Q: What does HSE06 give for DyTlSe$_{2}$ (dysprosium thallium selenide) (space group R$\bar{3}$m)?
A: The density of states within about 0.2 eV of the Fermi level is 0.769 states/eV per atom, the spin polarisation near the Fermi level is -93.61 % and the largest spin moment on one atom is 4.848 μB.

Q: What does MS-PBEl give for MoCr (space group Pm-3m)?
A: The density of states within about 0.2 eV of the Fermi level is 0.490 states/eV per atom and the mean Fermi velocity is 5.371 10⁵ m/s.